Computed values

We ran PBE force theorem on MnNiZn in P4mm, tetragonal (transition: Curie) and found that its Curie–Weiss temperature from the magnetic force theorem is 573 K.